[HSE] monoclinic B1 Cd1 H5 (C2/c): theoretical direct band gap = 3.654 eV, reciprocal of the direction-averaged inverse hole effective mass = 1.022 m0
[HSE] orthorhombic Ca3 Ge1 O1 (Imma), +2% [100] uniaxial strain, lateral dimensions fixed: average nearest-neighbor distance ⟨d_NN⟩ = 2.528 Å, shortest Ca–neighbor distance in the first coordination shell = 2.369 Å, largest Ca–ligand distance in the first coordination shell = 2.390 Å
[r²SCAN] hexagonal Ni1 Sn2 U2 Zn1 (P-6m2) (remark: doubtful): V/N = 20.2 A^3/atom
[GGA-PBEsol] Cu2HgSnSeTe3 (Ama2): V/N = 28.2 A^3/atom
[rVV10] orthorhombic carbon dioxide (Cmce): minimum optical phonon frequency ω_min at the Γ point (imaginary modes negative) = 56.58 1/cm
[HSE06+D3] Ga3AlTeSe3 (P3m1): V/N = 26.6 A^3/atom
[PET-OMat-S (machine-learned potential)] tetragonal Ir2 Sc3 Zn1 (P4/mmm): V/N = 17.4 A^3/atom
[WC] monoclinic Cu3 Sb1 Te4 (C2/m): N(E) within ~0.2 eV of E_F = 0.407 states/eV per atom
[LDA] SrPb2Te2Se (Immm): theoretical direct band gap = 1.160 eV
[HSE] cubic Au3 Ni5 Sn4 Zr4 (P-43m) (remark: doubtful): N(E) within ~0.4 eV of E_F = 0.257 states/eV per atom
[GGA-PBEsol] Ti5Mo2 (I4/mmm) (remark: without LO-TO splitting): highest Γ-point phonon frequency = 256 1/cm
[r²SCAN] In3BiTe4 (I4/mmm): V/N = 31.7 A^3/atom
[LDA+SOC] tetragonal Mo5 Nb3 (P4/mmm): formation energy = -0.12 eV atom⁻¹
[HSE06@PBE] orthorhombic calcium zirconium trioxide (Cmcm): theoretical VBM–CBM gap = 5.55 eV
[HISS] orthorhombic Ag2 Mg3 Sn1 Zr2 (Fmmm): V/N = 20.5 A^3/atom
[r²SCAN] rhombohedral Ag2 Mn1 O6 Se1 (R3): formation energy = -0.94 eV atom⁻¹
[GGA-PBEsol] SrCaAu2Ga2 (P-3m1), -1% uniaxial strain along [0001]: theoretical VBM–CBM gap = 0.00 eV
[PET-OMAD-S+D3(BJ) (machine-learned potential)] triclinic C16H11BrO (P1): V/N = 9.9 A^3/atom
[r²SCAN] TiSTe (I212121): conduction-band effective mass = 1.17 m0
[GLLB-SC] SnGe5N8 (F-43m), on the lattice of SnSi5N8: conduction-band effective mass = 0.41 m0
[OFR2] monoclinic ordered Zr0.5Ti0.5B (P21/c), lattice parameters set to TiVB2 values: theoretical VBM–CBM gap = 0.00 eV
[GW (G0W0 from HSE06)] monoclinic O4 Pt1 Si2 (P21/c): photon energy at which the absorption coefficient reaches 10 μm⁻¹ = 4.566 eV, reflectance R at λ = 589 nm = 14.22 %, refractive index n (λ = 589 nm) = 2.211, Im(ñ) at 589 nm = 0.000, refractive index n (λ = 193 nm) = 2.474, Im(ñ) at 193 nm = 0.569
[r²SCAN+D3(BJ)] monoclinic Hf2 S5 Ta1 Te1 (Cm): N(E) within ~0.2 eV of E_F = 0.315 states/eV per atom
[HISS] Ba2UZnO6 (Fm-3m), +4.5% biaxial strain in the (001) plane: theoretical direct band gap = 4.446 eV